| Formula | Space group | Case | Theory | Ionization energy [eV] |
|---|---|---|---|---|
| SnSiGe2 | P63mc | (10-10) surface, 14.3 Å film, hydrogen-capped | BLYP | 4.06 |